La2Rh4FeAs3 (space group P-4m2); hybrid DFT (HSE06); formation energy per atom -1.1 eV/atom
alpha-AgGaO$_{2}$; DFT (LDA) (remark: doubtful: it includes the strain energy of another functional's geometry); formation energy per atom -1.5 eV/atom
Na$_{3}$SbTe$_{4}$ (space group Cmmm); hybrid DFT (HSE06) (remark: doubtful: it includes the strain energy of another functional's geometry); formation energy per atom -0.5 eV/atom
CaHF (calcium hydride fluoride) (space group P4/nmm); PBEsol+D3; formation energy per atom -2.3 eV/atom
ordered CsBaP$_{0.5}$As$_{0.5}$ (space group P4mm); DFT (LDA); formation energy per atom -0.9 eV/atom
InZn$_{7}$Ba$_{2}$ (space group P$\bar{4}$m2); DFT (r2SCAN); formation energy per atom -0.2 eV/atom
Al$_{5}$Co$_{2}$Ru$_{3}$ (space group P2/m); DFT (LDA) (remark: doubtful: it includes the strain energy of another functional's geometry); formation energy per atom -0.6 eV/atom
Pb$_{3}$MnS$_{2}$Te$_{2}$ (space group R$\bar{3}$m); PET-OMat-S (machine-learned potential); formation energy per atom -0.4 eV/atom
CuNi$_{4}$Pt$_{3}$ (space group I4/mmm); PET-OMat-S (machine-learned potential); formation energy per atom -0.1 eV/atom
LiCuAlGaSe4 (space group Aem2); DFT-PBEsol; formation energy per atom -0.7 eV/atom
SnW$_{2}$Se$_{4}$Te$_{2}$ (space group P3m1); rVV10; formation energy per atom -0.2 eV/atom
tetragonal Mo2B (space group I4/mcm); PET-OMAD-S (machine-learned potential); formation energy per atom -0.4 eV/atom [measured: formation enthalpy -25.5 kcal/mol, or -0.369 eV/atom (298 K)]
Ni$_{3}$Ru$_{7}$ (space group C2/m); DFT-PBEsol; formation energy per atom 0.2 eV/atom
Ni$_{3}$Ti$_{3}$GeSi$_{2}$ (space group Imm2); WC (remark: doubtful: it includes the strain energy of another functional's geometry); formation energy per atom -0.8 eV/atom
Ni$_{3}$PdCo$_{3}$Fe$_{7}$ (space group P4mm); rev-vdW-DF2 (remark: doubtful: it includes the strain energy of another functional's geometry); formation energy per atom 0.0 eV/atom
Co$_{6}$NbTi$_{5}$ (space group Immm); hybrid DFT (HSE06); formation energy per atom -0.1 eV/atom
Hg4SSe2Te (space group I-42m); DFT (r2SCAN) (remark: doubtful); formation energy per atom -0.2 eV/atom
CdLa$_{2}$BaS$_{5}$ (space group I4/mcm); vdW-DF-C09 (remark: doubtful: it includes the strain energy of another functional's geometry); formation energy per atom -2.1 eV/atom
PdGe$_{3}$P$_{4}$ (space group I$\bar{4}$2m); DFT (r2SCAN); formation energy per atom -0.1 eV/atom
AuIn$_{3}$Ag$_{12}$ (space group Im$\bar{3}$m); DFT-PBEsol; formation energy per atom -0.1 eV/atom
Pt4NiCu5 (space group P4/mmm); DFT-PBEsol; formation energy per atom -0.1 eV/atom
Al$_{2}$ZnPt$_{5}$ (space group Cmmm); DFT (r2SCAN); formation energy per atom -0.8 eV/atom
Al$_{4}$RhNi (space group P3m1); DFT (r2SCAN); formation energy per atom -0.4 eV/atom
CoRhSr$_{2}$N (space group P4/mmm); DFT (r2SCAN); formation energy per atom -0.2 eV/atom
Ru$_{5}$HfSi$_{4}$ (space group P4/mmm); DFT (LDA); formation energy per atom -0.7 eV/atom
PbSn$_{4}$Te$_{5}$ (space group I4/mmm); PET-OMat-S (machine-learned potential); formation energy per atom -0.3 eV/atom
ordered Y$_{3}$RhAl$_{2.5}$In$_{0.5}$Ge$_{2}$ (space group Amm2); DFT-PBEsol; formation energy per atom -0.9 eV/atom
WGe$_{2}$ (tungsten digermanide) (space group P6$_{2}$22); hybrid DFT (HSE06) (remark: doubtful: it includes the strain energy of another functional's geometry); formation energy per atom 0.2 eV/atom
C$_{6}$H$_{4}$BClF$_{3}$PO$_{2}$ (space group C2/c); rVV10; formation energy per atom -0.8 eV/atom
CrIr$_{2}$Sr$_{3}$O$_{9}$ (space group Cmcm); PBE+U; formation energy per atom -2.2 eV/atom
PbCd2SnSe4 (space group C2); r2SCAN-L (remark: doubtful: it includes the strain energy of another functional's geometry); formation energy per atom -0.6 eV/atom
TaAsSe (space group Immm); PET-MAD-S 1.6 (machine-learned potential); formation energy per atom -0.7 eV/atom